With DFT-r2SCAN, we obtain for CuLaMg (P4/nmm, #129) a phonon-limited basal-plane resistivity at 300 K of 47.36 μΩ-cm, a phonon-limited resistivity along the c axis at 300 K of 125.2 μΩ-cm, a λep of 0.773 and an electron mean free path at 300 K of 2.995 nm.